We ran HSE06 on Si on Al's site in ZnAl2S4 [Fd-3m] and found that its ε(+/0) − Ev is 2.65 eV, its Ec − ε(+/0) is 0.78 eV, its ε(0/-) − Ev is 2.88 eV and its Ec − ε(0/-) is 0.55 eV.
We ran r2SCAN+rVV10 with HSE06 band edges on the V_S defect in Cs1 Pr1 S2 [R3̄m] (remark: further charges may be stable; 4f levels left out) and found that its ε(2+/+) − Ev is 1.98 eV and its Ec − ε(2+/+) is 1.03 eV.
We ran PBE0 on a Fᵢ-P_Si pair in α-quartz silica (remark: P_Si–F_i(0) is lower with its parts further apart) and found that its ε(+/0) − Ev is 1.35 eV.
We ran r2SCAN+rVV10 with HSE06 band edges on the Br_N defect in thorium nitride bromide [P4/nmm] (remark: further charges may be stable) and found that its ε(2+/+) − Ev is 3.30 eV and its Ec − ε(2+/+) is 0.32 eV.